First-principles data

compound	case	functional	remark	harmonic free energy of adsorption at 10 Pa (200 °C) [eV]	harmonic free energy of adsorption at 10 Pa (300 °C) [eV]	harmonic free energy of adsorption at 10 Pa (400 °C) [eV]
Ni(dmap)2 adsorbed on Al-terminated Ni2Al3(10-11)	dmap: 1-dimethylamino-2-propoxide	RPBE//rev-vdW-DF2	the same calculation in rev-vdW-DF2 missed its lab check on binding energies	-1.94	-1.64	-1.34
Al(N(CH$_{3}$)$_{2}$)F$_{2}$* on Al-terminated NiAl(100)	-	r2SCAN+rVV10//rev-vdW-DF2	the same calculation in rev-vdW-DF2 missed its lab check on binding energies	-1.96	-1.68	-1.39